Calculated properties

1. a-Al$_{2}$O$_{3}$/a-InGa$_{3}$Zn$_{2}$O$_{8}$ stack, Zn atom (bonded to 4 O at 1.88 to 2.02 Å; 5.1 Å into the amorphous InGa3Zn2O8 from the interface) in a stack: HSE06 ΔSCF (remark: atoms' shifts narrowly missed their lab check; one small model of the interface) Zn 2p chemical shift from the average binding energy in the bulk-like region of the amorphous InGa$_{3}$Zn$_{2}$O$_{8}$ 0.05 eV
2. non-polar Pbcn-phase Hf$_{0.5}$Zr$_{0.5}$O$_{2}$:Sn (6.25% cation-site substitution) with uncompensated vacancies on 3.12% of the O sites, zero external stress, random alloy modelled by one Hf$_{15}$Zr$_{15}$Sn$_{2}$O$_{62}$ SQS: r2SCAN+rVV10 Q$_{Bader}$(Sn), mean 1.59 e, Q$_{Bader}$(Hf), mean 2.72 e, Q$_{Bader}$(Zr), mean 2.68 e, Q$_{Bader}$(O), mean -1.36 e
3. interstitial vanadium inside the layer in free-standing monolayer 2H-WSe2: hybrid DFT (HSE06) (remark: the same atoms are lower as another defect; such sites, shapes and spins missed their lab check) total magnetic moment (spin only) in charge state +1 0.0 μB, d$_{min}$(V–W) in charge state +1 2.34 Å, Bader (QTAIM) charge of the V atom, q = +1 1.01 e, total magnetic moment (spin only) in charge state 0 1 μB, d$_{min}$(V–W) in charge state 0 2.35 Å, Bader (QTAIM) charge of the V atom, q = 0 1.00 e
4. cyclo[CH(SiI3)CHCHCHCH] adsorbed on Si-terminated C49-TiSi2(021) (axes a < c < b): optB88-vdW//rev-vdW-DF2 (remark: the same calculation in rev-vdW-DF2 missed its lab check) adsorption energy (negative values indicate binding) -1.42 eV, formation energy relative to HI(g), SiH$_{4}$(g), CH$_{4}$(g) and H$_{2}$(g) 2.29 eV